DFT results

According to DFT-r2SCAN, the Al1 Ga1 Pt2 Sr1(100) surface (space group I-4m2) (8.4 Å film) has a work function φ of 3.58 eV.

According to DFT (LDA), a nanosheet of Co1 I1 Te1 (space group Pmmn) (1 layer) has a work function φ of 5.22 eV.

According to DFT-HSE06, the Ga2 Sr5(001) surface (space group C2/c) (8.1 Å film) has a work function φ of 2.68 eV.

According to r2SCAN+SOC, the L12 TiIr3(311) surface (space group Pm-3m) (4.6 Å film) has a work function φ of 4.59 eV.

At the DFT-PBEsol level, the Ni1 Pt1 Ti1 Zn1(100) surface (space group I-4m2) (7.6 Å film) shows a work function φ of 4.55 eV.

At the BEEF-vdW level, the Hf2 N4 Nb1 Ti1(100) surface (space group I-4m2) (11.0 Å film) shows a work function φ of 2.91 eV.

At the DFT-r2SCAN level, the (111) surface of Pd6Zn2B (space group Fm-3m) (18.3 Å film) shows a work function φ of 4.73 eV.

According to DFT-PBEsol, the Ir1 Ni2(001) surface (space group I4/mmm) (15.4 Å film) has a work function φ of 4.96 eV.

According to HSEsol+SOC, the Hf1 N3 Nb1 Ti1(11-20) surface (space group P3m1) (9.3 Å film) has a work function φ of 2.94 eV.

According to DFT (LDA), the Co1 Ir2 Mn1(100) surface (space group I-4m2) (7.3 Å film) has a work function φ of 4.98 eV.

At the DFT-PBEsol level, the (11-20) surface of CoPt2Ni3 (space group P3m1) (5.3 Å film) shows a work function φ of 4.93 eV.

At the DFT-r2SCAN level, the Cu2 Sc1 Y1(110) surface (space group P4/mmm) (7.0 Å film) shows a work function φ of 3.30 eV.

According to rMS-RPBEl, a (100) thin film of dititanium carbide (about 10 Å thick) has a work function φ of 2.40 eV.

According to rMS-RPBEl, the (0001) surface of Mg8ScPt6 (space group R-3) (10.8 Å film) has a work function φ of 3.20 eV.

According to DFT-r2SCAN, the Ag3 Zr2(110) surface (space group I4/mmm) (7.1 Å film) has a work function φ of 3.95 eV.

According to DFT-r2SCAN, the C2 N2 Ti3 V1(010) surface (space group C2/m) (7.5 Å film) has a work function φ of 3.58 eV.

At the r2SCAN+SOC level, the Ag8 Al1(001) surface (space group I4/mmm) (8.1 Å film) shows a work function φ of 4.28 eV.

According to SOGGA, sulfur-site bromine (Br_S) (next to 2 Sn and 1 Zr) in a sheet of S2 Sn1 Te2 Zr1 (1 in 12) (remark: doubtful) has a work function φ of 5.07 eV.

At the DFT-PBEsol level, a (110) thin film of Mn1 Rh1 Zr2 (about 11 Å thick) shows a work function φ of 4.08 eV.

According to DFT-PBEsol, the Au3 Sb2(0001) surface (space group P-3m1) (8.2 Å film) (remark: doubtful) has a work function φ of 4.57 eV.

According to DFT-HSE06, the Co1 Mo2 Ni1 Si2(11-20) surface (space group R3m) (3.9 Å film) has a work function φ of 4.66 eV.

According to DFT-HSE06, the (001) surface of Sr3Zn3Ga (space group P-1) (14.6 Å film) (remark: doubtful: the cell's symmetry or starting geometry may have kept it from a lower structure) has a work function φ of 3.34 eV.

According to DFT-PBEsol, the Cu2 Ni1 Ru1(11-20) surface (space group R3m) (3.9 Å film) has a work function φ of 4.54 eV.

At the DFT-r2SCAN level, a (101) film of CaCu4Zn4 (about 11 Å thick (on the ordered crystal's own axes), with Au for the outermost Cu) shows a work function φ of 4.30 eV.